model native oxide of W: a-WO3, 4.1 OH nm⁻², full inhibitor layer of butanethiol (bound by BuSH + OH* → C4H9S* + H2O), lateral cell area 1.46 nm², 4.1 molecules per square nanometre by r2SCAN+rVV10 (remark: one patch of a glass that a learned potential made; the full layer is unfavourable at 200 °C and 100 Pa; this layer may not form) -> diameter of the widest opening once the most weakly held molecule is removed 4.8 Å, fraction of the surface covered by the molecules' van der Waals spheres 0.91, diameter of the widest opening 2.0 Å, mean height of the molecules' top atoms above the surface 4.6 Å
bare TiN(100), full inhibitor layer of pivalic acid (bound by tBuCOOH → C5H9O2* + ½ H2), 1.78 nm² cell, 3.9 molecules per nm² by r2SCAN+rVV10 (remark: its electronic state is in doubt) -> diameter of the widest opening once the most weakly held molecule is removed 2.0 Å, fraction of the surface covered by the molecules' van der Waals spheres 0.96, diameter of the widest opening 1.2 Å, mean height of the molecules' top atoms above the surface 5.8 Å
Cu(111) (clean surface), full inhibitor layer of phenylphosphonic acid (bound by PhPO3H2 → PC6H6O3* + ½ H2), lateral cell area 1.48 nm², 4.7 molecules per square nanometre by r2SCAN+rVV10 -> diameter of the widest opening once the most weakly held molecule is removed 2.3 Å
amorphous Ta2O5 film surface with an areal OH density of 4.7/nm², full inhibitor layer of 3-hexyne (bound by hexyne + H* → C6H11*), lateral cell area 1.27 nm², 3.1 molecules per square nanometre by r2SCAN+rVV10 (remark: one patch of a glass that a learned potential made; the slab has a lower form; this layer may not form) -> diameter of the widest opening once the most weakly held molecule is removed 3.7 Å, fraction of the surface covered by the molecules' van der Waals spheres 0.94, diameter of the widest opening 1.1 Å, mean height of the molecules' top atoms above the surface 3.9 Å
amorphous HfO2 film surface with an areal OH density of 6.7/nm², full inhibitor layer of methoxytrimethylsilane (bound by SiMe3(OMe) + H* → SiC3H9* + CH4O), lateral cell area 1.19 nm², 2.5 molecules per square nanometre by r2SCAN+rVV10 (remark: one patch of a glass that a learned potential made) -> diameter of the widest opening once the most weakly held molecule is removed 5.1 Å, fraction of the surface covered by the molecules' van der Waals spheres 0.76, diameter of the widest opening 3.6 Å, mean height of the molecules' top atoms above the surface 3.5 Å
methylated amorphous SiO2 (a model of SiOCH), with 2.8 Si-CH3 and 1.4 OH per nm², full inhibitor layer of aniline (bound by aniline → C6H6N* + H*, opening a bond of the surface), 1.45 nm² cell, 4.1 molecules per nm² by r2SCAN+rVV10 (remark: one patch of a glass that a learned potential made; sensitive to the site; the layer with a gap isn't in its best packing; the slab may have a lower form; this layer may not form) -> diameter of the widest opening once the most weakly held molecule is removed 3.1 Å
Mo(110) (clean surface), full inhibitor layer of acetic acid (bound by AcOH → C2H3O* + O* + ½ H2), lateral cell area 1.54 nm², 3.9 molecules per square nanometre by r2SCAN+rVV10 (remark: the first product reacted further) -> diameter of the widest opening once the most weakly held molecule is removed 2.7 Å, fraction of the surface covered by the molecules' van der Waals spheres 0.85, diameter of the widest opening 1.7 Å, mean height of the molecules' top atoms above the surface 3.7 Å
amorphous Si3N4 with 4.3 NH2 and 4.3 NH per nm², full inhibitor layer of benzotriazole (bound by benzotriazole + NH2* → C6H4N3* + NH3), 1.16 nm² cell, 3.4 molecules per nm² by r2SCAN+rVV10 (remark: one patch of a glass that a learned potential made; the slab has a lower form) -> diameter of the widest opening once the most weakly held molecule is removed 3.7 Å, fraction of the surface covered by the molecules' van der Waals spheres 0.81, diameter of the widest opening 2.6 Å, mean height of the molecules' top atoms above the surface 5.2 Å
amorphous Al2O3 film surface with an areal OH density of 7.2/nm², full inhibitor layer of butanal (bound by butanal → C4H8O*), lateral cell area 1.11 nm², 4.5 molecules per square nanometre by r2SCAN+rVV10 (remark: one patch of a glass that a learned potential made; the slab has a lower form; this layer may not form) -> diameter of the widest opening once the most weakly held molecule is removed 3.3 Å
Ru(0001) (clean surface), full inhibitor layer of CF3C2H4SH (bound by CF3C2H4SH → C3H4SF3* + ½ H2), lateral cell area 1.57 nm², 5.7 molecules per square nanometre by r2SCAN+rVV10 -> diameter of the widest opening once the most weakly held molecule is removed 2.9 Å, fraction of the surface covered by the molecules' van der Waals spheres 1, diameter of the widest opening 0.1 Å, mean height of the molecules' top atoms above the surface 6.9 Å